Computed values

[PBEsol] Al1 Ga5 N6 in #156: CBM effective mass = 0.20 m_0
[PBE] rosiaite (lead metaantimonate): CBM effective mass = 0.41 m_0
[optB88-vdW] O8 Si3 Zr1 in #115 (remark: doubtful): CBM effective mass = 1.47 m_0
[PBEsol] Pb2ZrSnO6 in Cm: CBM effective mass = 0.34 m_0
[PBE] cotunnite-type strontium hydride in #62, -2.4% biaxial strain parallel to (001): CBM effective mass = 0.59 m_0
[PBE] S2 Sb2 Sn1 Te2, sheet (remark: doubtful): CBM effective mass = 0.29 m_0
[PBE] GeSi5 in P3m1: CBM effective mass = 0.28 m_0
[SCAN] La4 O12 Zr3 in #148, -1% biaxial strain parallel to (0001): CBM effective mass = 1.37 m_0